Simulation summary

We ran PBE0-D3(BJ)//ωB97X-D3(BJ) on the gas-phase dissociative ionization e⁻ + TiCl3(acac) → TiCl3⁺ + acac + 2 e⁻ (acac: acetylacetonato) (remark: not checked against measurements) and found that its thermochemical onset at 0 K is 12.72 eV.
We ran B2GP-PLYP-D3(BJ)//ωB97X-D3(BJ) on the gas-phase dissociative electron attachment e⁻ + Mo(NtBu)Cl → Mo(NtBu) + Cl⁻ (remark: not checked against measurements; a ground state's spin is unsure; spin-contaminated) and found that its thermochemical onset at 0 K is 1.55 eV.
When the gas-phase dissociative ionization e⁻ + Ru(Me-amd)(CO) → Ru(CO) + Me-amd⁺ (rearranged) + 2 e⁻ (Me-amd: N,N'-dimethylacetamidinato) is calculated with ωB97M-V//ωB97X-D3(BJ) (remark: not checked against measurements), the thermochemical onset at 0 K is 11.60 eV.
When the gas-phase dissociative ionization e⁻ + MeOH → OCH3⁺ (rearranged) + H + 2 e⁻ (parent molecule: methanol) is calculated with r2SCAN-D4//ωB97X-D3(BJ), the thermochemical onset at 0 K is 11.59 eV.
We ran ωB97M-V//ωB97X-D3(BJ) on the gas-phase dissociative electron attachment e⁻ + InMePh → InMe + Ph⁻ (remark: not checked against measurements) and found that its thermochemical onset at 0 K is 0.43 eV.
When the reaction InH₂Br(g) + e⁻ → InHBr(g) + H⁻(g) is calculated with r2SCAN-D4//ωB97X-D3(BJ) (remark: not checked against measurements), the thermochemical onset at 0 K is 2.09 eV.
We ran r2SCAN-D4//ωB97X-D3(BJ) on the gas-phase ion-pair formation e⁻ + Mg(NH2)(NEtMe) → Mg(NH2)⁻ + NEtMe⁺ (rearranged) + e⁻ (remark: not checked against measurements) and found that its thermochemical onset at 0 K is 7.14 eV.
When the reaction MoHCl₄(g) + e⁻ → MoCl₄(g) + H⁻(g) is calculated with ωB97M-V//ωB97X-D3(BJ) (remark: not checked against measurements), the thermochemical onset at 0 K is 0.47 eV.
When the gas-phase dissociative electron attachment e⁻ + Sr(OH) → Sr + OH⁻ is calculated with PBE0-D3(BJ)//ωB97X-D3(BJ) (remark: not checked against measurements), the thermochemical onset at 0 K is 2.50 eV.
We ran B2GP-PLYP-D3(BJ)//ωB97X-D3(BJ) on the gas-phase dissociative electron attachment e⁻ + Nb(OH)3 → Nb(OH)2 + OH⁻ (remark: not checked against measurements; a ground state's spin is unsure) and found that its thermochemical onset at 0 K is 2.80 eV.
When the gas-phase dissociative electron attachment e⁻ + TaF5(C2H4) → TaF5⁻ + C2H4 is calculated with B2GP-PLYP-D3(BJ)//ωB97X-D3(BJ) (remark: not checked against measurements), the thermochemical onset at 0 K is -0.63 eV.
When the reaction TaO₂I(g) + e⁻ → TaO₂(g) + I⁻(g) is calculated with ωB97M-V//ωB97X-D3(BJ) (remark: not checked against measurements), the thermochemical onset at 0 K is 0.25 eV.
We ran PBE0-D3(BJ)//ωB97X-D3(BJ) on the gas-phase dissociative ionization e⁻ + ZnMe(dmae) → Zn(dmae)⁺ + CH3 + 2 e⁻ (dmae: 2-dimethylaminoethoxo) (remark: not checked against measurements) and found that its thermochemical onset at 0 K is 9.69 eV.
When the gas-phase ion-pair formation e⁻ + MoMeF3 → MoF3⁻ + CH3⁺ + e⁻ is calculated with CCSD(T)//ωB97X-D3(BJ) (remark: not checked against measurements; a ground state's spin is unsure), the thermochemical onset at 0 K is 10.78 eV.
When the reaction Ti(NH₂)(g) + e⁻ → Ti⁺(g) + NH₂⁻(g) + e⁻ is calculated with B2GP-PLYP-D3(BJ)//ωB97X-D3(BJ) (remark: not checked against measurements), the thermochemical onset at 0 K is 9.40 eV.
When the gas-phase dissociative electron attachment e⁻ + LaMe2(OH) → LaMe2 + OH⁻ is calculated with PBE0-D3(BJ)//ωB97X-D3(BJ) (remark: not checked against measurements), the thermochemical onset at 0 K is 3.54 eV.
We ran PBE0-D3(BJ)//ωB97X-D3(BJ) on O₂CH⁻ formation via Zn atom loss upon electron attachment to gas-phase Zn(O₂CH) (remark: not checked against measurements) and found that its thermochemical onset at 0 K is -1.25 eV.
When the gas-phase dissociative ionization e⁻ + TiF2(OH)2 → TiF(OH)2 + F⁺ + 2 e⁻ is calculated with ωB97M-V//ωB97X-D3(BJ) (remark: not checked against measurements), the thermochemical onset at 0 K is 23.04 eV.
When the gas-phase dissociative electron attachment e⁻ + AuMe3(PMe3) → AuMe2(PMe3) + CH3⁻ is calculated with r2SCAN-D4//ωB97X-D3(BJ) (remark: not checked against measurements), the thermochemical onset at 0 K is 2.40 eV.
When dissociative attachment (e + MoCl → Mo⁻ + Cl, gas phase) is calculated with ωB97M-V//ωB97X-D3(BJ) (remark: not checked against measurements), the thermochemical onset at 0 K is 3.23 eV.
We ran ωB97M-V//ωB97X-D3(BJ) on the gas-phase dissociative ionization e⁻ + CrO2H(OiPr) → CrO2H⁺ (rearranged) + OiPr + 2 e⁻ (remark: not checked against measurements; the double hybrid and the other functionals disagree) and found that its thermochemical onset at 0 K is 10.57 eV.
When the gas-phase ion-pair formation e⁻ + Ge(OEt)3 → Ge(OEt)2⁻ + OEt⁺ (rearranged) + e⁻ is calculated with B2GP-PLYP-D3(BJ)//ωB97X-D3(BJ) (remark: not checked against measurements), the thermochemical onset at 0 K is 7.61 eV.
We ran ωB97M-V//ωB97X-D3(BJ) on the gas-phase dissociative electron attachment e⁻ + Sb(OEt)3 → Sb(OEt)2⁻ + OEt (remark: not checked against measurements; a structure keeps a stray imaginary mode) and found that its thermochemical onset at 0 K is 1.94 eV.
We ran B2GP-PLYP-D3(BJ)//ωB97X-D3(BJ) on the gas-phase dissociative electron attachment e⁻ + Si(SiMe3)F2 → Si(SiMe3)F⁻ + F (remark: not checked against measurements) and found that its thermochemical onset at 0 K is 4.52 eV.
We ran r2SCAN-D4//ωB97X-D3(BJ) on the gas-phase ion-pair formation e⁻ + InMe(hfac) → In(hfac)⁻ + CH3⁺ + e⁻ (hfac: hexafluoroacetylacetonato) (remark: not checked against measurements) and found that its thermochemical onset at 0 K is 9.10 eV.
We ran ωB97M-V//ωB97X-D3(BJ) on the gas-phase dissociative ionization e⁻ + tBuNHNH2 → CH3C(CH2)(CH3)NHNH2 + H⁺ + 2 e⁻ (parent molecule: tert-butylhydrazine) and found that its thermochemical onset at 0 K is 17.77 eV.
We ran CCSD(T)//ωB97X-D3(BJ) on the reaction AuBr₃(g) + e⁻ → AuBr₂(g) + Br⁻(g) (remark: not checked against measurements) and found that its thermochemical onset at 0 K is -2.33 eV.
When the gas-phase dissociative electron attachment e⁻ + W(O)Me → WMe + O⁻ is calculated with B2GP-PLYP-D3(BJ)//ωB97X-D3(BJ) (remark: not checked against measurements), the thermochemical onset at 0 K is 6.14 eV.
We ran r2SCAN-D4//ωB97X-D3(BJ) on the gas-phase ion-pair dissociation e⁻ + SiClBr₂I → SiClBr₂⁺ + I⁻ + e⁻ (remark: not checked against measurements) and found that its thermochemical onset at 0 K is 7.65 eV.
When the gas-phase dissociative ionization e⁻ + SiPhCl2 → SiCl2⁺ + Ph + 2 e⁻ is calculated with B2GP-PLYP-D3(BJ)//ωB97X-D3(BJ) (remark: not checked against measurements), the thermochemical onset at 0 K is 12.08 eV.
We ran CCSD(T)//ωB97X-D3(BJ) on the gas-phase ion-pair formation e⁻ + Se(OH)(OEt) → Se(OH)⁻ + OEt⁺ (rearranged) + e⁻ (remark: not checked against measurements) and found that its thermochemical onset at 0 K is 7.06 eV.
We ran B2GP-PLYP-D3(BJ)//ωB97X-D3(BJ) on the SiF₂⁻ + NCO channel of dissociative attachment to SiF₂(NCO) in the gas phase (remark: not checked against measurements) and found that its thermochemical onset at 0 K is 2.86 eV.